First-principles data

compound; symmetry; system; functional; remark; result
beta-Li₃O₄P; Pmn2₁; uniaxial strain ε = +2.4% along [001]; MACE-MPA-0 (machine-learned potential); -; "strain-induced change in total energy 2.111 meV/atom; uniaxial stress σ (positive in tension) 2.751 GPa"
BiS₂; C2/m; +1.6% [100] uniaxial strain, lateral dimensions fixed; DFT-PBEsol; -; "strain-induced change in total energy 1.858 meV/atom; uniaxial stress σ (positive in tension) 1.675 GPa"
PtS₅SeSn₂; P3m1; uniaxial strain ε = -1% along [0001]; r²SCAN+rVV10; doubtful: it includes the strain energy of another functional's geometry; strain-induced change in total energy 2.294 meV/atom
ordered Ta₀.₅Nb₀.₅N; Ama2; +1.6% (100) biaxial strain, out-of-plane dimension fixed; MACE-MPA-0 (machine-learned potential); -; "strain-induced change in total energy 16.02 meV/atom; average in-plane normal stress (+ tensile, − compressive) 14.16 GPa"
high cristobalite (O₂Si); -; +3.6% [001] uniaxial strain, lateral dimensions fixed; DFT-PBEsol; -; "strain-induced change in total energy 12.12 meV/atom; uniaxial stress σ (positive in tension) 6.564 GPa"
O₆Si₂Sn; C2; under biaxial strain of +1.5% in the (001) plane; rigid-ion Morse (force field); -; "strain-induced change in total energy 1.176 meV/atom; average in-plane normal stress (+ tensile, − compressive) 0.846 GPa"
As4P3Br3; -; sheet, +1.2% uniaxial strain along a shortest lattice vector; DFT-PBE; -; "strain-induced change in total energy 0.761 meV/atom; σ2D (uniaxial, tensile positive) 0.507 N/m"
Co₂NiTi; P4/mmm; under biaxial strain of +0.8% in the (100) plane; MACE-MPA-0 (machine-learned potential); -; "strain-induced change in total energy 1.506 meV/atom; average in-plane normal stress (+ tensile, − compressive) 2.514 GPa"
As₂In₄NP; Pm; uniaxial strain ε = +2.4% along [010]; PET-OMAD-S (machine-learned potential); -; "strain-induced change in total energy 3.451 meV/atom; uniaxial stress σ (positive in tension) 1.872 GPa"
LaSSbZn; P4/nmm; under biaxial strain of -3% in the (100) plane; DFT-r2SCAN; -; "strain-induced change in total energy 6.331 meV/atom; average in-plane normal stress (+ tensile, − compressive) -1.304 GPa"
wurtzite InSb; -; under biaxial strain of +3.6% in the (112̄0) plane; DFT-PBE; -; "strain-induced change in total energy 19.09 meV/atom; average in-plane normal stress (+ tensile, − compressive) 2.507 GPa"
WS2; P63/mmc; +2.4% biaxial strain in the (0001) plane; DFT (LDA); -; "strain-induced change in total energy 18.35 meV/atom; average in-plane normal stress (+ tensile, − compressive) 6.936 GPa"
As₃Ga₂In; Imm2; uniaxial strain ε = +1.5% along [001]; DFT-PBE; -; "strain-induced change in total energy 1.152 meV/atom; uniaxial stress σ (positive in tension) 0.975 GPa"
cubic perovskite O₃SrTi; -; uniaxial strain ε = +2.4% along [111]; DFT (LDA); -; "strain-induced change in total energy 5.732 meV/atom; uniaxial stress σ (positive in tension) 6.838 GPa"
In2Ga3AlN6; Cm; -0.75% biaxial strain in the (100) plane; MACE-MPA-0 (machine-learned potential); -; "strain-induced change in total energy 1.550 meV/atom; average in-plane normal stress (+ tensile, − compressive) -2.620 GPa"
CdZn4S5; P3m1; -1% biaxial strain in the (0001) plane; SevenNet-l3i5+D3(BJ) (machine-learned potential); -; "strain-induced change in total energy 1.629 meV/atom; average in-plane normal stress (+ tensile, − compressive) -1.285 GPa"
BiPb₁₁; Pmm2; +1.6% [001] uniaxial strain, lateral dimensions fixed; DFT-PBEsol; doubtful: the k-mesh, or the interpolation on it, may be too coarse; "strain-induced change in total energy 1.872 meV/atom; uniaxial stress σ (positive in tension) 1.235 GPa"
CdHgBe3Se5; Imm2; +2.4% uniaxial strain along [100], other dimensions held; MACE-MPA-0+D3(BJ) (machine-learned potential); -; "strain-induced change in total energy 3.881 meV/atom; uniaxial stress σ (positive in tension) 2.420 GPa"
Mo₅W; P2/m; uniaxial strain ε = -1% along [100]; EAM (force field); -; "strain-induced change in total energy 1.603 meV/atom; uniaxial stress σ (positive in tension) -3.310 GPa"
ZrS2; -; sheet, -1% biaxial strain in its plane; DFT-PBE; -; "strain-induced change in total energy 2.263 meV/atom; average in-plane stress σ2D (+ tensile, − compressive) -0.934 N/m"
η-AuSn₄; Ccce; +1.6% (010) biaxial strain, out-of-plane dimension fixed; PET-OMAD-S (machine-learned potential); -; "strain-induced change in total energy 4.971 meV/atom; average in-plane normal stress (+ tensile, − compressive) 1.916 GPa"
GeSi3O8; P3; +1.2% biaxial strain in the (0001) plane; rigid-ion Morse (force field); -; "strain-induced change in total energy 2.087 meV/atom; average in-plane normal stress (+ tensile, − compressive) 1.601 GPa"
C₂PdRb₂; P3̄m1; under biaxial strain of +0.75% in the (0001) plane; PET-MAD-S 1.6+D3(BJ) (machine-learned potential); -; "strain-induced change in total energy 0.558 meV/atom; average in-plane normal stress (+ tensile, − compressive) 0.453 GPa"
ordered GaTe₀.₅Se₀.₅; R3m; under biaxial strain of -0.75% in the (0001) plane; r²SCAN+D3(BJ); -; "strain-induced change in total energy 1.064 meV/atom; average in-plane normal stress (+ tensile, − compressive) -0.813 GPa"
C₃Ge₄Si₇; R3m; under biaxial strain of -2% in the (0001) plane; PET-OMat-S (machine-learned potential); -; "strain-induced change in total energy 5.553 meV/atom; average in-plane normal stress (+ tensile, − compressive) -2.659 GPa"
baddeleyite (O₂Zr); -; under biaxial strain of -4.5% in the (001) plane; PET-MAD-S 1.6+D3(BJ) (machine-learned potential); -; "strain-induced change in total energy 58.67 meV/atom; average in-plane normal stress (+ tensile, − compressive) -18.23 GPa"
In₄O₄SSe; Pmmm; under biaxial strain of +1% in the (001) plane; PET-MAD-S 1.6 (machine-learned potential); -; "strain-induced change in total energy 2.326 meV/atom; average in-plane normal stress (+ tensile, − compressive) 2.131 GPa"
MnTe; P63/mmc; +1% biaxial strain in the (11-20) plane; MACE-MPA-0 (machine-learned potential); -; "strain-induced change in total energy 0.739 meV/atom; average in-plane normal stress (+ tensile, − compressive) 0.495 GPa"
ordered W₀.₅Mo₀.₅O₃; Amm2; shear strain of +2.4% between the [100] and [010] directions; DFT-PBEsol; -; "strain-induced change in total energy 1.549 meV/atom; shearing stress 1.481 GPa"
ordered AlSe₀.₅S₀.₅; P3m1; under biaxial strain of -0.8% in the (0001) plane; PBE+D3(BJ); -; "strain-induced change in total energy 1.211 meV/atom; average in-plane normal stress (+ tensile, − compressive) -1.027 GPa"
α-GaN; -; +3% (0001) biaxial strain, out-of-plane dimension fixed; DFT-PBEsol; -; "strain-induced change in total energy 27.89 meV/atom; average in-plane normal stress (+ tensile, − compressive) 12.38 GPa"
CuO₂Sn; -; atomically thin sheet, uniaxially strained by -0.8% along a shortest lattice vector; DFT-PBEsol; -; "strain-induced change in total energy 0.545 meV/atom; σ2D (uniaxial, tensile positive) -0.503 N/m"